| Compound | Space group | Functional | Crystal density [g/cm³] | Mean nearest-neighbour distance [Å] | a-axis length [Å] | Cell length c [Å] | Ti-site bond length averaged over the 6 nearest neighbours [Å] |
|---|---|---|---|---|---|---|---|
| MoTi2Se3Te3 | P3m1 | r²SCAN+rVV10 | 6.189 | 2.636 | 3.580 | 19.61 | 2.604 |